Simulation summary

compound; system; method; remark; result
Ge(111) with a single hydrogen atom chemisorbed on each first-layer germanium atom; "etch step (*Ge)GeF3 + HCl(g) → *GeH + GeClF3(g) (HCl breaking the last Ge-Ge back bond; once the site has reacted with 2 HF), 1.25 nm² slab model"; HSE06-D3(BJ)//r2SCAN+rVV10; not checked against measurements; adsorption energy before reaction (negative if bound) -0.33 eV
Si(001)-(2×1):H; "reaction Ga(CH3)3(g) + H* → Ga(CH3)2* + CH4(g) (exchange with a surface group; the two bonds swap partners) at a surface Ge atom next to Ge, lateral cell size 2.36 nm²"; HSE06-D3(BJ)//r2SCAN+rVV10; not checked against measurements; "adsorption energy before reaction (negative if bound) -0.54 eV; reaction energy (from the separated reactants to the separated products) -1.26 eV; reaction energy (from the separated reactants to the adsorbed products, before desorption) -1.45 eV; desorption energy of the gaseous product 0.19 eV"